Simulation summary

formula	symmetry	system	theory	energy to give off solid Ni by the RPA [eV per Ni atom]
tetragonal NiPdSi	P4/nmm	reaction: release_Ni	the RPA on a reaction (on r2SCAN's orbitals)	0.78